Calculated properties

With revTPSS, we obtain for the (001) face of γ-LiAlO2 (9.4 Å thick) an electron affinity of 2.38 eV.